crystal & space group & functional & formation energy from the elements [eV per atom] \\
\hline
orthorhombic ScGa2 & Imma & r2SCAN & -0.62 \\